DFT results

We ran DFT (PBEsol) on TaNb3O8 (C222) (-2% biaxial strain in the (100) plane) and found that its E_strained − E_unstrained is 8.198 meV per atom and its mean biaxial stress (tension positive) is -5.394 GPa.

When yttrium orthoaluminate (Cc) is calculated with BLYP, the formation energy per atom is -3.5 eV/atom. Experiment gives YAlO3 (perovskite, Pnma) a formation enthalpy of -1813.4 kJ/mol, or -3.7589 eV/atom (298 K).

We ran DFT (PBEsol) on Sc (Fm-3m) and found that its electronic density of states near the Fermi level (within about 0.2 eV) is 1.962 states/eV per atom.

We ran HSE06 hybrid DFT on pyrargyrite (silver thioantimonite) (at 1.5 GPa) and found that its theoretical smallest direct gap is 2.116 eV.

When Zn4TeSSe2 (P3m1) (-1% biaxial strain in the (0001) plane) is calculated with r2SCAN meta-GGA, the length of lattice vector a is 3.996 Å, the lattice parameter c is 39.96 Å, the ρ_calc is 5.221 g cm⁻³, the nearest-neighbor distance averaged over all atoms is 2.427 Å, the minimum first-shell distance around Te is 2.551 Å and the maximum distance from Te to its first-shell neighbors is 2.636 Å.

When HfSi3O8 (C2) is calculated with DFT (PBEsol), the ρ_calc is 3.009 g cm⁻³, the nearest-neighbor distance averaged over all atoms is 1.647 Å, the length of lattice vector a is 7.498 Å, the cell parameter along the b axis is 7.629 Å, the lattice parameter c is 7.539 Å and the β (conventional cell) is 90.04 degrees.

When kappa-AlCo3C (on the lattice of Co3ZnC) is calculated with SevenNet-0 (machine-learned potential), the Hill-averaged shear modulus GH is 77.44 GPa, the E_VRH is 207.0 GPa, the elastic stiffness c11 is 335.2 GPa, the elastic stiffness c12 is 148.5 GPa, the elastic stiffness c44 is 68.33 GPa and the Poisson's ratio (Voigt–Reuss–Hill average) is 0.336.

We ran DFT-LDA on SnGe2SiO8 (Cmmm) (-1% uniaxial strain along [100]) and found that its mean atomic volume is 9 Å³ per atom.

When layered perovskite Sr2MoO4 (I4/mmm) (at 12 GPa) is calculated with DFT (PBE), the electronic density of states near the Fermi level (within about 0.2 eV) is 0.316 states/eV per atom.

When AgAlO2 (P3m1) is calculated with DFT-LDA, the softest optical mode frequency at q = 0 (negative if unstable) is 38.63 1/cm.

We ran HSE06@PBE on InGa2AlP4 (Pm) and found that its theoretical smallest direct gap is 1.974 eV.

We ran HSE06@PBE on Ruddlesden-Popper ZrSr2O4 (-0.5% uniaxial strain along [110]) and found that its theoretical smallest direct gap is 5.327 eV.

When a two-dimensional crystal of Pt3TeSSe4 (+1.6% uniaxial strain along a shortest lattice vector) is calculated with DFT (PBEsol), the resulting in-plane strain in the transverse direction is -0.432 %.

We ran MACE-MPA-0 (machine-learned potential) on TaVCSi (R3m) and found that its Hill-averaged shear modulus GH is 47.12 GPa, its E_VRH is 129.8 GPa, its elastic stiffness c11 is 275.9 GPa, its elastic stiffness c12 is 123.7 GPa, its elastic stiffness c13 is 135.0 GPa and its elastic stiffness c33 is 246.1 GPa.

We ran DFT (PBEsol) on NbHfO4 (P-4m2) (-4.5% uniaxial strain along [100], other dimensions held) and found that its nearest-neighbor distance averaged over all atoms is 2.039 Å, its minimum first-shell distance around O is 2.021 Å and its maximum distance from O to its first-shell neighbors is 2.593 Å.

When Sc2GeSiO7 (Cm) is calculated with HSEsol, the theoretical smallest direct gap is 6.557 eV.